Within r2SCAN, a defect pair of silicon-site beryllium and carbon-site sulfur in 4H-SiC (4H polytype, 0 charge state, at the C site with 4 Si neighbors at 1.89 Å and the Si site with 4 C neighbors at 1.89–1.90 Å) (remark: such values missed their lab check; the frozen core may make Si's shifts 10 to 20% too large) is found to have an initial-state Si 2p binding-energy shift from the perfect crystal (mean over 2 atoms 2.7 Å from the defect's centre) of 0.56 eV, an initial-state Si 2p binding-energy shift from the perfect crystal (one atom 2.8 Å from the defect's centre) of 0.60 eV, an initial-state Si 2p binding-energy shift from the perfect crystal (mean over 4 atoms 3.1 Å from the defect's centre) of -0.19 eV, an initial-state Si 2p binding-energy shift from the perfect crystal (mean over 2 atoms 3.5 Å from the defect's centre) of -0.31 eV and an initial-state Si 2p binding-energy shift from the perfect crystal (mean over 2 atoms 3.7 Å from the defect's centre) of -0.33 eV.
A defect pair of a substitutional aluminum impurity and a nickel interstitial defect in Si (net charge -1 e) was studied in r2SCAN (remark: such values missed their lab check; one k-point can split like atoms by about 0.3 eV; the frozen core may make Si's shifts 10 to 20% too large), where its initial-state Si 2p binding-energy shift from the perfect crystal (mean over 2 atoms 2.1 Å from the defect's centre) equals -0.68 eV, its initial-state Si 2p binding-energy shift from the perfect crystal (one atom 2.7 Å from the defect's centre) equals -0.80 eV, its initial-state Si 2p binding-energy shift from the perfect crystal (mean over 2 atoms 3.0 Å from the defect's centre) equals -0.29 eV, its initial-state Si 2p binding-energy shift from the perfect crystal (one atom 3.4 Å from the defect's centre) equals -0.28 eV, its initial-state Si 2p binding-energy shift from the perfect crystal (one atom 3.5 Å from the defect's centre, the lower in value of 2 sorts there) equals -0.74 eV and its initial-state Si 2p binding-energy shift from the perfect crystal (one atom 3.5 Å from the defect's centre, the higher in value of 2 sorts there) equals -0.25 eV.